First-principles data

Crystal	System	Theory	Remark	Result
Ru substituting for W at the coincidence interface of tetragonal WSi₂(110) with Ta-terminated WC-type TaN(0001)	one impurity atom per 0.71 nm², near-coincidence match of 4:9 surface cells, in-plane rotation 0.2°, misfit accommodated by straining TaN 3.1% and 2.3%	r²SCAN	not checked against measurements; an idealized interface, with no sites tried inside the TaN; the host has moments that may be an artifact; the conductor would break within itself first	ΔE_seg (substitutional site in bulk WSi₂ → TaN fracture surface, < 0 if bound) 0.14 eV
Ru substituted for Si at the coincidence interface of tetragonal WSi₂(110) and the Si-terminated 3C-SiC(111) surface	one impurity atom per 0.71 nm², near-coincidence match of 4:9 surface cells, in-plane rotation 0.2°, misfit accommodated by straining SiC -1.7% and -2.5%	r²SCAN	not checked against measurements; an idealized interface, with no sites tried inside the SiC; includes a transfer of charge that parted faces wouldn't have	ΔE_seg (substitutional site in bulk WSi₂ → SiC fracture surface, < 0 if bound) -1.90 eV